Simulation summary

Compound  Space group  Case  measured  Functional  Result
monoclinic HgPb3Sn2Te6  No. 12  -  -  r²SCAN  electronic density of states near the Fermi level (within about 0.4 eV) 0.246 states/eV per atom
InBi  P4/nmm  -  -  PBEsol  electronic density of states near the Fermi level (within about 0.4 eV) 0.359 states/eV per atom
CuAu-I-type MnPd  -  +2% uniaxial strain along [001]  unstrained MnPd (CuAuI type, P4/mmm): ordered moment = 4.4 μB (for Mn, 298 K, neutron diffraction)  PBEsol  electronic density of states near the Fermi level (within about 0.4 eV) 0.591 states/eV per atom; highest phonon frequency at q = 0 for the cell used in the calculation 217.4 cm-1; maximum site-projected spin moment 3.696 μ_B; energy relative to the unstrained structure 2.340 meV atom⁻¹; uniaxial normal stress (compression negative) 2.604 GPa
orthorhombic Hf3Co6AlIn2  No. 71  -  -  r²SCAN  electronic density of states near the Fermi level (within about 0.4 eV) 0.519 states/eV per atom; spin polarization ratio near the Fermi energy 18.87 %; highest phonon frequency at q = 0 for the cell used in the calculation 307.7 cm-1; maximum site-projected spin moment 0.845 μ_B; mixing energy relative to HfCo2Al and HfCo2In in the Fm-3m structure 4.423 meV atom⁻¹